Simulation summary

Compound & Case & Functional & Remark & Shortest Cl-Al distance [Å] & Shortest Cl-Ni distance [Å] & Shortest Cl-Cl distance [Å] & Bader charge of the Cl solute [e] & Expansion normal to the boundary, relative to the clean one [Å] \\
\hline
Cl substituting for Ni at the Σ5 (210)[001] symmetric tilt grain boundary in CsCl-type NiAl & 5.45 solute atoms per nm² & r²SCAN & the solute changed the boundary's structure & 2.34 & 2.71 & 2.86 & -1.02 & 0.70 \\